Simulation summary

| Crystal | System | Theory | Remark | ¹⁷O QCC (C_Q) [MHz] |
|---|---|---|---|---|
| amorphous InGaZnO4 (cooled at 3 K/ps) | O atom (bonded to 2 In and 1 Zn; 3.14 Å from the defect) at an O vacancy holding one H (charge +1; as H on metal; the missing O was bonded to 2 Ga and 2 Zn; nearest metals Zn at 1.6 Å, Zn at 2.2 Å, Ga at 2.3 Å, Ga at 2.6 Å and Ga at 3.5 Å) | HSE06 on r²SCAN geometries | such values missed their lab check; a learned potential made the glass | 5.35 |